First-principles data

ZnGeN₂ (zinc germanium dinitride) [R3m], (0001) in-plane biaxial strain of -1.6% by PBE → E_strained − E_unstrained 6.538 meV per atom, direction-averaged in-plane stress σip (positive for tension) -5.515 GPa
In₂SeS [P6̄m2], (0001) in-plane biaxial strain of +1.6% by PBE+D3(BJ) → a-axis lattice constant 4.008 Å, c-axis length 16.23 Å, mass density 5.011 g/cm3, mean NN distance 2.606 Å, shortest In–neighbor distance in the first coordination shell 2.563 Å, longest In bond length in the first coordination shell 2.795 Å